Computed values

Compound & Symmetry & System & Functional & Result \\
\hline
Ga1 In1 O6 W1(100) surface & P$\bar{4}$2$_1$m & 9.4 Å slab & mBEEF & ionisation energy 7.9 eV \\
As1 Bi3 Ga4 & P$\bar{4}$3m & neutral point defect V$_{As}$, supercell size: 32 atoms & HSE12s & density of states N(E) averaged over approximately E$_F$ ± 0.4 eV 0.355 states/eV per atom \\